First-principles data

With r2SCAN, we obtain for phosphorus trapped by the molybdenum vacancy in MoN (space group No. 62) (relative to the defect-free crystal, P adjacent to 3 N, PH<sub>3</sub> as P source and H<sub>2</sub> as by-product, pure Mo as reservoir for the removed Mo) (remark: not checked against measurements; the defect's cell may have distorted, which slightly raises its energy) a solution energy without ZPE correction of 3.66 eV and a zero-point-corrected energy of solution ΔE<sub>sol</sub> of 3.48 eV. With LDA on r2SCAN+rVV10 geometries, we obtain for Y on the Zr sublattice at the 180° domain boundary on (010) in polar orthorhombic ZrO<sub>2</sub> (Pca2_1, No. 29) (unflipped tetragonal distortion, zero polar-layer shift across the wall, q = -1, defect at x = 0, y = 0, z = 0 of the nonpolar parent cell, areal density 1/(54 Å²) on the wall, wall migration with oxygen remaining in the same tetrahedral hole) (remark: not checked against measurements; uncorrected for its images' field, which can attract the wall; may be far too low, as this method favours a form midway through the step) an E<sub>a</sub> for the wall step through the defect, easier direction of 0.044 eV and a barrier to the wall stepping through the defect in the less favorable direction of 0.233 eV. With HSE06, we obtain for the Hf<sub>Al</sub>–Va<sub>Al</sub> center in sapphire (Al<sub>2</sub>O<sub>3</sub>) (charge +2, spin 2, about C1 symmetry, nucleus: O with 4 Al at 1.87 to 1.98 Å, 4.84 Å from the atom with the most spin) (remark: the ground state is unsure) a ¹⁷O principal hyperfine coupling constant (smallest in magnitude) of -1.49 MHz, a ¹⁷O A-tensor eigenvalue of intermediate magnitude of -1.63 MHz, a ¹⁷O A-tensor eigenvalue of largest magnitude of -19.2 MHz and an A<sub>iso</sub>^core(¹⁷O) of 4.80 MHz. Calculations on Gd<sub>Nb</sub> in ferroelectric NbLiO<sub>3</sub> (space group No. 161) (under the most favourable growth conditions for the dopant, Δμ_Gd = -8.47 eV and Δμ_Nb = -7.72 eV relative to the elemental phases) with r2SCAN with HSE06 band edges (remark: the guest's 4f shell is frozen; not checked against measurements) yield an energy of defect formation with the Fermi level at the gap centre of 2.36 eV. Calculations on Si-F hydrolysis (aq., HF-assisted, Si(SiH<sub>3</sub>)<sub>3</sub>-F cluster for post-halogen-etch Si) (explicit solvation by 3 further H2O, 1 mol dm⁻³ etchant, by an associative mechanism) with ωB97M-V/SMD//B3LYP-D4 (remark: this method missed its lab check) yield a ΔG of the product complex vs. separated reactants (25 °C) of 38.7 kJ/mol. Calculations on an O atom (bonded to 1 In and 2 Ga; 3.00 Å from the defect) at an O vacancy (charge 0; the missing O was bonded to 2 Ga and 1 Zn; nearest metals Ga at 1.5 Å, Ga at 1.6 Å, Zn at 1.9 Å, Ga at 3.5 Å and Zn at 3.5 Å) in amorphous mixed oxide of indium, gallium and zinc in the atomic proportions 1:3:2 with HSE06 on r2SCAN geometries (remark: such values missed their lab check; a learned potential made the glass) yield a ¹⁷O quadrupolar coupling constant C_Q of 5.85 MHz. Calculations on vacancy-mediated Cd diffusion in NiSi<sub>2</sub> (space group No. 225) (on the Si sublattice, in a pair with one Si vacancy) with optB86b-vdW on r2SCAN geometries (remark: not checked against measurements) yield a solute–vacancy binding energy (positive = attractive) of -0.19 eV. With r2SCAN+rVV10 on rescaled rev-vdW-DF2 geometries, we obtain for the In_Ti defect 0.8 Å beneath the Si/Ti-terminated (210) surface of TiSi (in the b < c < a setting, In leaves the lattice site during relaxation) (remark: the same calculation in rev-vdW-DF2 missed its lab check on pure metals) an In-on-Ti defect formation energy E<sub>f</sub> (chemical potentials: gas-phase InH<sub>3</sub> − 3/2 H<sub>2</sub> for In, elemental solid for Ti) of 0.23 eV and a segregation energy relative to the equivalent site 5.1 Å below the surface (negative if this site is favored) of -1.93 eV. Calculations on Ru<sub>Si</sub> in 4H-SiC (4H polytype, charge +1, spin 1/2, on the hexagonal site of Si, about C1 symmetry, nucleus: Si with 4 C at 1.87 to 1.91 Å, 3.11 Å from the atom with the most spin) with HSE06 (remark: sensitive to the k-mesh; rough, as it's sensitive to the k-mesh; the isotropic part lacks core polarization) yield a ²⁹Si isotropic hyperfine coupling constant of -16.9 MHz and an anisotropic part b of the silicon-29 hyperfine interaction (where A∥ = a + 2b) of -2.40 MHz. Calculations on the band of the bend of OH bonded to Ga and Hf (mixed with the rock of CH3 bonded to C; the higher in wavenumber of 2 such; one mode per cell) at the reacting site after the step O-H* + GaEt3 → O-GaEt2* + C2H6 on hydroxylated monoclinic HfO2(-111), with 2.3 terminal OH and 2.3 bridging OH per nm² (1.3 nm² cell) with PBEsol (remark: not checked against measurements; the product may have lower forms) yield an IR intensity per cell from the dynamic dipole normal to the surface of 0.3 km/mol. Calculations on a surface Ge atom (bonded to 3 Ge, and to C of the adsorbate; 0.4 Å below the adsorbate-free surface's top heavy atom; one of 2 alike) beside intact adsorbed benzene on clean (100) surface of germanium with p(2×2) ordering of buckled dimers (adsorbed at an areal density of 0.78/nm²) with PBEsol ΔSCF on r2SCAN+rVV10 geometries (remark: a 3p hole stands in for the 3d one) yield an E<sub>B</sub>(Ge 3d5/2) (adsorbate-free surface E<sub>vac</sub> = 0, calibrated to one experimental line) of 33.75 eV and a Ge 3d5/2 CLS relative to the substrate component of -0.07 eV. Calculations on the reactant complex of the gas-phase abstraction Rh(acac)(cod) + CH3 → Rh(cyclo[CH2CH2CHCHCH2CHCHCH])(acac) + CH4 (doublet; acac: acetylacetonate, cod: 1,5-cyclooctadiene) with ωB97X-D3(BJ) yield a ΔS(298 K, 1 bar) relative to separated reactants of -144.9 J/(mol K), a Rh···C separation in the additional bonding contact between the reactants of 2.18 Å, a Mayer bond order of the additional Rh–C bond between the two reactants of 0.85, a net Hirshfeld charge on the first reactant moiety of 0.17 e and a net spin population on the first reactant fragment of 0.68.